Computed values

Within HSE06 ΔSCF on r2SCAN geometries, Cu replacing Zn complexed with Sn replacing Zn (Cu_Zn–Sn_Zn) in ZnO (zinc oxide) (charge +1, atom: Sn with 4 O at 1.95 to 2.04 Å, part of the defect) (remark: such values missed their lab check, which had only other elements) is found to have a core-level Sn 3d binding-energy shift (relative to Sn on Zn's site at charge +2) of -0.75 eV. Si(nPr)Cl3 adsorbed on β-Si3N4(0001) with 6.0 F and 6.0 NH per nm² (non-dissociative adsorption, θ = 0.67 nm⁻²) was studied in rev-vdW-DF2//r2SCAN+rVV10 (remark: not checked against measurements), where its adsorption energy (negative if bound) equals -0.45 eV. the reaction of the F⁻ anion with GeF₃–SnH₃ (model compound for GeSn) that cleaves the Ge–Sn linkage in water (microsolvated by 3 extra waters, 1 mol/L etchant, associative route) was studied in r2SCAN-D4/SMD//B3LYP-D4 (remark: this method missed its lab check), where its Gibbs energy barrier at 25 °C (largest rise from the reactants or any minimum reached first) equals 100.4 kJ/mol and its log10 of the Eyring rate per bond in s⁻¹ (25 °C, 1 mol/L of etchant) equals -4.8. Ag migration by the vacancy mechanism in TaC in Fm-3m (on Ta's site, paired with a vacancy of Ta) was studied in optB86b-vdW on r2SCAN geometries (remark: the same calculation in r2SCAN missed its lab check), where its activation energy of diffusion at a fixed vacancy concentration equals 4.61 eV.